AgNa2NbO4 [I-42m] | GGA-PBEsol | conduction-band effective mass 0.64 m_0
ZnSiN2 [I-42d] | AK13 | conduction-band effective mass 0.35 m_0